Computed values

r2SCAN meta-GGA predicts that PtCu4Zn4 (I4/mmm) has a mean Pt Bader volume of 19.2 Å3, a mean Cu Bader volume of 12.2 Å3 and a mean Zn Bader volume of 11.8 Å3.

r²SCAN+rVV10 gives Bi₂AuAs (#166) a mean Au Bader volume of 25.9 Å3, a mean Bi Bader volume of 25.6 Å3 and a mean As Bader volume of 25.5 Å3.

r²SCAN+rVV10 predicts that AuAc₃SiS₇ (#173) has a mean Au Bader volume of 20.4 Å3, a mean Ac Bader volume of 23.9 Å3, a mean Si Bader volume of 5.5 Å3 and a mean S Bader volume of 28.1 Å3.

r2SCAN meta-GGA gives V₃Sc₂Si₄ (#14) a mean Sc Bader volume of 10.6 Å3, a mean V Bader volume of 11.3 Å3 and a mean Si Bader volume of 19.6 Å3.

r²SCAN+rVV10 predicts that GaCd₂NaTe₄ (#121) has a mean Na Bader volume of 10.8 Å3, a mean Cd Bader volume of 25.0 Å3, a mean Ga Bader volume of 17.7 Å3 and a mean Te Bader volume of 48.5 Å3.

r2SCAN meta-GGA gives AuAgY (#63) a mean Y Bader volume of 14.8 Å3, a mean Ag Bader volume of 21.9 Å3 and a mean Au Bader volume of 26.4 Å3.

r²SCAN+rVV10 predicts that Sr₈AsP₃I₄ (#166) has a mean Sr Bader volume of 20.8 Å3, a mean As Bader volume of 45.8 Å3, a mean P Bader volume of 43.6 Å3 and a mean I Bader volume of 52.0 Å3.

r2SCAN meta-GGA gives Zr₅SrN₇ (#63) a mean Sr Bader volume of 15.7 Å3, a mean Zr Bader volume of 11.2 Å3 and a mean N Bader volume of 14.4 Å3.